Calculated properties

With DFT-LDA, we obtain for the (11-20) ordered Mg0.25Zn0.75Te surface in #156 (4.3 Å film) (remark: doubtful: it includes the strain energy of another functional's geometry) a surface energy γ of 0.37 J/m².
With SOGGA, we obtain for the (001) BiAlO3 surface in #54 (9.8 Å film) (remark: doubtful: it includes the strain energy of another functional's geometry) a surface energy γ of 1.56 J/m².
With MACE-MPA-0 (machine-learned potential), we obtain for the (110) surface of Pt2PdCu3 in P4/mmm (3.9 Å film) a surface energy γ of 1.60 J/m².
Calculations on the (100) CdZn4SSe4 surface in #119 (8.0 Å film) with r²SCAN+SOC (remark: doubtful: it includes the strain energy of another functional's geometry) yield a surface energy γ of 0.41 J/m².
With optB88-vdW, we obtain for the (11-20) CaHgBr2 surface in #166 (10.4 Å film) (remark: doubtful: it includes the strain energy of another functional's geometry) a surface energy γ of 0.25 J/m².
With DFT-LDA, we obtain for the (110) Sc3PdNi2 surface in #123 (9.0 Å film) (remark: doubtful: it includes the strain energy of another functional's geometry) a surface energy γ of 1.48 J/m².
With r2SCAN meta-GGA, we obtain for the (100) Ag2AsSe3 surface in #44 (9.1 Å film) a surface energy γ of 0.17 J/m².
With MS-B86bl, we obtain for the (11-20) ordered In0.75Al0.25Sb surface in #156 (9.1 Å film) (remark: doubtful: it includes the strain energy of another functional's geometry) a surface energy γ of 0.31 J/m².
With r2SCAN meta-GGA, we obtain for the (110) NiAg8 surface in #139 (12.0 Å film) a surface energy γ of 0.98 J/m².
Calculations on the (10-10) Y2ZrZn3 surface in #164 (4.2 Å film) with r2SCAN meta-GGA yield a surface energy γ of 1.32 J/m².
With HSE06 hybrid DFT, we obtain for the (101) Fe2PtPdNi2 surface in #123 (5.1 Å film) (remark: doubtful: it includes the strain energy of another functional's geometry) a surface energy γ of 1.70 J/m².
Calculations on the (010) surface of AgBi2S3Cl in P21/m (9.9 Å film) with DFT (PBEsol) yield a surface energy γ of 0.48 J/m².
With r2SCAN meta-GGA, we obtain for the (11-20) RuCo5Ni surface in #160 (6.3 Å film) a surface energy γ of 2.48 J/m².
With r2SCAN meta-GGA, we obtain for the (11-20) Ca2LaBiO6 surface in #148 (9.0 Å film) a surface energy γ of 0.98 J/m².
With DFT (PBEsol), we obtain for the (001) surface of Pt6Cu5As in Immm (17.6 Å film) a surface energy γ of 2.18 J/m².
With DFT (PBEsol), we obtain for the (001) NaHg surface in #63 (7.7 Å film) a surface energy γ of 0.34 J/m².